Computed values

With RPBE-D3//r2SCAN+rVV10, we obtain for adsorbed SiCl₄ on fluorinated bixbyite-phase Y₂O₃(111) with an F density of 9.3 nm⁻² (intact molecule, surface coverage 0.52 nm^-2) (remark: not checked against measurements; partly dissociated, with a bond stretched by over 18%; one of several forms of this termination) an adsorption energy (negative if bound) of -1.06 eV.

With r2SCAN+rVV10//rev-vdW-DF2, we obtain for HN(CH3)2 adsorbed on Al-terminated RuAl(100) (remark: the same calculation in rev-vdW-DF2 missed its lab check) an adsorption energy (negative if bound) of -1.22 eV and a formation energy (against CH4(g), NH3(g) and H2(g)) of 0.90 eV.

Calculations on AlHMe2 adsorbed on bare C54-TiSi2(001) (intact molecule, surface coverage 0.64 nm^-2) with r2SCAN+rVV10 (remark: not checked against measurements; the thin slab distorts; counts from the monomer, though the vapour can be largely dimers; the surface is metastable, as it has a lower form; at best metastable, as a reacted form is lower in r2SCAN+rVV10) yield an adsorption energy (negative if bound) of -2.25 eV.

Calculations on CH₃CH₂I adsorbed on the Ru (0001) facet with rev-vdW-DF2 (remark: this method missed its lab check) yield an adsorption energy (negative if bound) of -1.43 eV and a formation energy (against CH4(g), HI(g) and H2(g)) of -0.20 eV.

With r2SCAN+rVV10, we obtain for H₂O on TiN(111) terminated by a complete O layer in the following N positions, with H on one third of the O (intact molecule, surface coverage 1.08 nm^-2) (remark: not checked against measurements; an idealized termination) an adsorption energy (negative if bound) of -0.66 eV.

Calculations on atomic Cl adsorbed on Al-terminated θ-CuAl2(001) with RPBE//rev-vdW-DF2 (remark: the same calculation in rev-vdW-DF2 missed its lab check) yield an adsorption energy (negative if bound) of -3.58 eV and a formation energy (against HCl(g) and H2(g)) of -1.38 eV.

With RPA@PBEsol//r2SCAN+rVV10, we obtain for HCl adsorbed on an α-cristobalite SiO₂(101) slab carrying 4.9 OCH₃ per nm² (intact molecule, surface coverage 0.61 nm^-2) (remark: not checked against measurements) an adsorption energy (negative if bound) of -0.25 eV.

With RPA+rSE@PBEsol//r2SCAN+rVV10, we obtain for SiH₄ adsorbed on the hydroxylated (-111) surface of monoclinic HfO₂ carrying 2.3 terminal OH, 2.3 bridging OH and 2.3 H₂O per nm² (intact molecule, surface coverage 0.76 nm^-2) (remark: not checked against measurements) an adsorption energy (negative if bound) of -0.39 eV.

Calculations on SiI₃CH₃ on Si-terminated TaSi₂(10-12) with rev-vdW-DF2 (remark: this method missed its lab check) yield an adsorption energy (negative if bound) of -0.67 eV and a formation energy (against CH4(g), SiH4(g), HI(g) and H2(g)) of -2.63 eV.

Calculations on HF on AlN(10-10) with every top Al capped by one OH and every top N capped by one H (intact molecule, surface coverage 1.08 nm^-2) with HSE06-D3//r2SCAN+rVV10 (remark: not checked against measurements; the surface is metastable, as it has a lower form) yield an adsorption energy (negative if bound) of -0.72 eV.

Calculations on Cl adatom on Rh(111) precovered with 4.0 Cl atoms per nm² (A = 1.01 nm²) with RPBE//rev-vdW-DF2 (remark: the same calculation in rev-vdW-DF2 missed its lab check on clean surfaces) yield an adsorption energy (negative if bound) of -2.56 eV and a change in adsorption energy from the clean surface (positive if weaker) of 0.39 eV.

With rev-vdW-DF2, we obtain for Hdmap adsorbed on Ni-terminated δ-Ni2Si(100) (axes b < a < c) (Hdmap: 1-dimethylamino-2-propanol) (remark: this method missed its lab check) an adsorption energy (negative if bound) of -1.79 eV and a formation energy (against CH4(g), H2O(g), NH3(g) and H2(g)) of 2.72 eV.

Calculations on RuCp2 adsorbed on bare GaN(10-10) (coverage 1.01 per nm², intact) with HSE06-D3//r2SCAN+rVV10 (remark: not checked against measurements; partly dissociated, with a bond stretched by over 18%) yield an adsorption energy (negative if bound) of -1.87 eV.

Calculations on Si₂Cl₆ on clean CoSi₂(111) with a Si-Co-Si trilayer termination (intact molecule, surface coverage 0.91 nm^-2) with rev-vdW-DF2 (remark: not checked against measurements; at best metastable, as a reacted form is lower in r2SCAN+rVV10) yield an adsorption energy (negative if bound) of -0.47 eV.

With rev-vdW-DF2//r2SCAN+rVV10, we obtain for SiH3(NiPr2) adsorbed on bare Si0.5Ge0.5(100), with buckled dimers (p(2×2)) (coverage 0.82 per nm², intact) (remark: the same calculation in r2SCAN+rVV10 missed its lab check; one random arrangement of the alloy) an adsorption energy (negative if bound) of -0.96 eV.

With HSE06-D3//r2SCAN+rVV10, we obtain for SiHCl₃ on the 2×1 reconstructed Si(100) surface terminated by one H per dimer atom (intact molecule, surface coverage 0.85 nm^-2) (remark: not checked against measurements) an adsorption energy (negative if bound) of -0.46 eV.

With HSE06-D3//r2SCAN+rVV10, we obtain for an amorphous Si₂N₂O surface (NH₂: 1.7 nm⁻², OH: 3.4 nm⁻², NH: 3.4 nm⁻²) with adsorbed CF₂ (intact molecule, surface coverage 0.85 nm^-2) (remark: not checked against measurements; one small patch, and a learned potential made the glass; the surface is metastable, as it has a lower form; at best metastable, as a reacted form is lower in r2SCAN+rVV10) an adsorption energy (negative if bound) of -0.79 eV.

With r2SCAN+rVV10//rev-vdW-DF2, we obtain for AlHCl2 adsorbed on Al-terminated γ-TiAl(110) (remark: the same calculation in rev-vdW-DF2 missed its lab check; the slab's lower magnetic state isn't used) an adsorption energy (negative if bound) of -2.17 eV and a formation energy (against Al(s), HCl(g) and H2(g)) of -3.85 eV.

Calculations on N,N'-diisopropylacetamidine adsorbed on hydroxylated α-Al2O3(0001), with 15.3 bridging OH per nm² (intact molecule, surface coverage 0.73 nm^-2) with HSE06-D3//r2SCAN+rVV10 (remark: not checked against measurements) yield an adsorption energy (negative if bound) of -0.97 eV.

With optB88-vdW//rev-vdW-DF2, we obtain for BH₂N(CH₃)₂ adsorbed on the Mo (110) facet (remark: the same calculation in rev-vdW-DF2 missed its lab check) an adsorption energy (negative if bound) of -2.39 eV and a formation energy (against BH3(g), NH3(g), CH4(g) and H2(g)) of -2.19 eV.

With rev-vdW-DF2//r2SCAN+rVV10, we obtain for acetylacetone (enol) adsorbed on bare rutile TiO2(110) (coverage 0.87 per nm², intact) (remark: depends on the slab's thickness; at best metastable, as a reacted form is lower in r2SCAN+rVV10) an adsorption energy (negative if bound) of -1.39 eV.

Calculations on PhSH adsorbed on bare α-MoO3(010) (intact molecule, surface coverage 0.77 nm^-2) with rev-vdW-DF2//r2SCAN+rVV10 (remark: not checked against measurements; the gap nearly closes, so it's sensitive to the cell and method) yield an adsorption energy (negative if bound) of -0.49 eV.

Calculations on CF₂ on an otherwise clean Cu(100) surface (intact molecule, surface coverage 0.99 nm^-2) with r2SCAN+rVV10 (remark: this method missed its lab check) yield an adsorption energy (negative if bound) of -1.91 eV.

Calculations on AlCl₃ on clean Cu₂O(111) (intact molecule, surface coverage 0.81 nm^-2) with RPA+rSE@PBEsol//r2SCAN+rVV10 (remark: not checked against measurements; distant slab atoms move, so it may depend on the cell's size; counts from the monomer, though the vapour can be largely dimers; the surface is metastable, as it has a lower form) yield an adsorption energy (negative if bound) of -3.83 eV.

Calculations on Al(CH₃CH(CH₂)CH₃)2F on Al-terminated Al₃Ta(110) with r2SCAN+rVV10//rev-vdW-DF2 (remark: the same calculation in rev-vdW-DF2 missed its lab check) yield an adsorption energy (negative if bound) of -2.16 eV and a formation energy (against Al(s), CH4(g), HF(g) and H2(g)) of 2.26 eV.

Calculations on IrF₆ on Ir(111) with 5.8 preadsorbed F atoms per nm² (A = 1.03 nm²) with RPBE//rev-vdW-DF2 (remark: the same calculation in rev-vdW-DF2 missed its lab check on clean surfaces) yield an adsorption energy (negative if bound) of -0.77 eV and a change in adsorption energy from the clean surface (positive if weaker) of 0.44 eV.

With HSE06-D3//r2SCAN+rVV10, we obtain for O₃/β-Si₃N₄(0001) with 6.0 OH and 6.0 NH per nm² (intact molecule, surface coverage 0.67 nm^-2) (remark: not checked against measurements; the gap nearly closes, so it's sensitive to the cell and method; the surface is metastable, as it has a lower form) an adsorption energy (negative if bound) of -0.25 eV.

With optB88-vdW//rev-vdW-DF2, we obtain for c-CH(SiI₃)CHCHCHCH adsorbed on TiSi(210) with Si termination (cell axes b < c < a) (remark: the same calculation in rev-vdW-DF2 missed its lab check) an adsorption energy (negative if bound) of -2.25 eV and a formation energy (against HI(g), SiH4(g), CH4(g) and H2(g)) of 1.47 eV.

With optB88-vdW//rev-vdW-DF2, we obtain for O₂_ad on the Si termination of tetragonal MoSi₂(112) already bearing O adatoms at an areal density of 7.3 nm⁻² (A = 1.24 nm²) (remark: the same calculation in rev-vdW-DF2 missed its lab check on clean surfaces; the surface itself rearranges; the layer rearranges into a lower form than its reference; an adsorbed state may be short-lived; it may split as it lands; the layer has a lower arrangement that the search missed; may include a further rebuilding of the surface) an adsorption energy (negative if bound) of -3.80 eV.

With r2SCAN+rVV10, we obtain for SiH2(NEt2)2 adsorbed on fluorinated wurtzite ZnO(10-10), with 11.9 F per nm² (intact molecule, surface coverage 0.50 nm^-2) (remark: not checked against measurements; the surface is metastable, as it has a lower form; a bond of the surface opens) an adsorption energy (negative if bound) of -1.69 eV.

With rev-vdW-DF2, we obtain for H₂ adsorbed on the Al/Ni-terminated (110) surface of NiAl precovered with Al at 12.8 nm⁻² (A = 0.94 nm²) (remark: this method missed its lab check on clean surfaces) an adsorption energy (negative if bound) of -0.05 eV and a change in adsorption energy from the clean surface (positive if weaker) of -0.01 eV.

Calculations on HfCl₄ on Ge(100)-(2×1) where every dimer carries one OH on one atom and one H on the other, the OH always on the same side of the row (intact molecule, surface coverage 0.78 nm^-2) with RPA+rSE@PBEsol//r2SCAN+rVV10 (remark: not checked against measurements; at best metastable, as a reacted form is lower in r2SCAN+rVV10) yield an adsorption energy (negative if bound) of -1.81 eV.